Computed values

- amorphous SiO2 surface with an OH density of 4.1 nm⁻², MoCl5 adsorbed on a full inhibitor layer of pinacolborane (bound by HBpin + H* → BC6H12O2* + H2; 2.8 per nm²), less one molecule per cell,, 1.45 nm² cell: transition-state theory on rev-vdW-DF2//r²SCAN+rVV10 (remark: not checked against measurements; one patch of a glass that a learned potential made; the slab has a lower form; with estimated vibrations) Arrhenius activation energy of molecular desorption (400 °C) 0.52 eV, log10 of the rate constant of molecular desorption in s⁻¹ (250 °C) 11.5, log10 of the rate constant of molecular desorption in s⁻¹ (400 °C) 12.7
- a-InGaZnO4 (low density, 5.24 g/cc), In atom (neighbours O at 2.09, 2.15, 2.17 and 2.19 Å; nearest metal Zn at 2.91 Å; 2.23 Å from the defect) at an O vacancy (charge +1; the missing O was bonded to 1 In, 1 Ga and 1 Zn; nearest metals Ga at 1.7 Å, In at 2.2 Å, Zn at 3.0 Å, Zn at 3.4 Å and Zn at 3.8 Å): HSE06 on r²SCAN geometries (remark: a learned potential made the glass; this form is never the stable one in HSE06) net s spin on the atom (in its PAW sphere) 0.021 electrons, net p spin on the atom (in its PAW sphere) 0.032 electrons, net d spin on the atom (in its PAW sphere) 0.013 electrons